rhombohedral LaPr₃Al₄O₁₂ (R32, No. 155); DFT-r2SCAN; density ρ 6.63 g/cc; ΔE vs. competing phases 1 meV atom⁻¹
monoclinic Ce₅Hf₂O₁₂ (C2/m, No. 12); DFT-r2SCAN (remark: the magnetic order is undecided); maximum local magnetic moment 0.84 μB; saturation magnetisation μ_0M_s 0.00 T